Computed values

## Ca3 Cu1 Ni2 O16 P4 in #15
HSE06 results
largest magnitude of the magnetisation integrated over one Ni-centred atomic sphere: 1.70 Bohr magnetons
largest magnitude of the magnetisation integrated over one Cu-centred atomic sphere: 0.76 Bohr magnetons